First-principles data

K1 O8 Pr1 Se2 [No. 14] by DFT (r2SCAN) → nearest neighbours (Se–O) 1.61 Å, nearest neighbours (Pr–O) 2.47 Å, nearest neighbours (K–O) 2.74 Å
Tl3I2Cl [C2/c] by r2SCAN+rVV10 → nearest neighbours (Tl–Cl) 3.06 Å, nearest neighbours (Tl–I) 3.43 Å
hexagonal Cs<sub>2</sub>NaGaF<sub>6</sub> by DFT (r2SCAN) → nearest neighbours (Ga–F) 1.90 Å, nearest neighbours (Na–F) 2.26 Å, nearest neighbours (Cs–F) 3.11 Å
Al4 Fe5 Mn1 [No. 25] by DFT (r2SCAN) → nearest neighbours (Mn–Al) 2.59 Å, nearest neighbours (Fe–Al) 2.60 Å, nearest neighbours (Fe–Fe) 2.61 Å
Ba4MgTa10O30 [Imm2] by DFT (r2SCAN) → nearest neighbours (Ta–O) 1.90 Å, nearest neighbours (Mg–O) 2.13 Å, nearest neighbours (Ba–O) 2.67 Å
Ag1 Rb1 Te3 Th1 [No. 63] by r2SCAN+rVV10 → nearest neighbours (Ag–Te) 2.79 Å, nearest neighbours (Th–Te) 3.14 Å, nearest neighbours (Rb–Te) 3.63 Å
Ag2 Fr2 Te4 Zr1 [No. 21] by r2SCAN+rVV10 → nearest neighbours (Zr–Te) 2.76 Å, nearest neighbours (Ag–Te) 2.82 Å, nearest neighbours (Fr–Te) 3.95 Å
Cs3 Ho1 Se6 Tm2 [No. 12] by r2SCAN+rVV10 → nearest neighbours (Tm–Se) 2.84 Å, nearest neighbours (Ho–Se) 2.86 Å, nearest neighbours (Cs–Se) 3.54 Å